{"formula": "amorphous In-Ga-Zn oxide (In:Ga:Zn = 5:1:6)", "case": "6 Ga atoms, defect-free, quenched sample 4", "xc": "LAK on r2SCAN geometries", "remark": "such values missed their lab check; a learned potential made the glass", "⁷¹Ga C_Q magnitude averaged over all sites [MHz]": 16.0, "average magnitude of C_Q(⁷¹Ga) for the 5 Ga atoms bonded to 4 O [MHz]": 17.1}